P63/mmc Ti(0001) on P-3m1 BaMg2P2(10-11), fit 3 by r2SCAN+rVV10 (remark: this method failed a lab check: work of separation) => interfacial work of separation 1.56 J/m2
P21/c HfO2(10-1) on Cmcm InPO4(010) by r2SCAN+rVV10 with HSE06 band edges => valence band step from InPO$_{4}$ to HfO$_{2}$ 1.29 eV, conduction band step from InPO$_{4}$ to HfO$_{2}$ 2.42 eV
orthorhombic CaTiO$_{3}$(001)/tetragonal CuGaS$_{2}$(110), fit 2 by r2SCAN+rVV10 => interfacial work of separation 1.03 J/m2, shortest distance across the interface 1.89 angstrom, interfacial dipole -1.35 eV
cubic Mo(111)/rhombohedral ZnGeO$_{3}$(0001) by r2SCAN+rVV10 (remark: this method failed a lab check: work of separation) => interfacial work of separation 2.00 J/m2
Ca4BiSb3 in P3m1 by r2SCAN meta-GGA => crystallographic density D$_{x}$ 4.65 g/cc, formation energy with respect to competing phases 1 meV/atom, cohesion energy 3.34 eV/atom, DOS at E$_{F}$ 0.01 per eV per atom
cubic CuBr(110) with a cubic Li$_{2}$S(110) overlayer by r2SCAN+rVV10 with HSE06 band edges => valence band step from CuBr to Li$_{2}$S -1.14 eV, conduction band step from CuBr to Li$_{2}$S 0.999 eV
BAs(110) with an Al overlayer by r2SCAN meta-GGA => interfacial energy 0.954 J/m2
Cc Cu2SiS3(010) on F-43m InP(110) by r2SCAN+rVV10 with HSE06 band edges => valence band step from InP to Cu$_{2}$SiS$_{3}$ 0.0319 eV, conduction band step from InP to Cu$_{2}$SiS$_{3}$ 1.16 eV
AlZn/a-Al$_{2}$O$_{3}$ by r2SCAN meta-GGA (remark: a learned potential made the glass; this method failed a lab check: effective work function on HfO₂) => effective work function 3.79 eV
zinc-blende GaP in F-43m by G0W0@r2SCAN (with r2SCAN's spin-orbit coupling added) => computed lowest direct G₀W₀ quasiparticle gap including SOC 2.86 eV, smallest vertical gap minus band gap by single-shot GW including spin-orbit effects 0.47 eV
Li$_{4}$TeO$_{5}$ in P$\bar{1}$ by r2SCAN meta-GGA => high-frequency dielectric constant ε$_{∞}$ (r2SCAN) 3.19
cubic KBr(100)/orthorhombic Ag$_{2}$GeS$_{3}$(110) by r2SCAN+rVV10 => interfacial work of separation 0.300 J/m2, shortest distance across the interface 2.83 angstrom, interfacial dipole -1.98 eV